{"formula": "MgNi", "sg": "P4/mmm, tetragonal", "xc": "SOGGA11", "lowest zone-centre optic mode frequency (negative when imaginary) [1/cm]": 247.6}
{"formula": "Cd3Zn3S2Te4", "sg": "Cm, monoclinic", "case": "+1.5% biaxial strain in the (001) plane", "xc": "DFT-HSE06", "V/N [Å³ per atom]": 29}
{"formula": "Sr3CaRuN4", "sg": "P1, triclinic", "xc": "DFT-PBEsol", "remark": "doubtful: the cell and its end members may not have kept one structure", "alloy formation enthalpy from the P-1 parent compounds Ca4RuN4 and Sr4RuN4 [meV/atom]": 11.38}
{"formula": "Sn4CdPbS2Te4", "sg": "Cm, monoclinic", "xc": "r2SCAN0", "calculated band-gap energy [eV]": 1.0}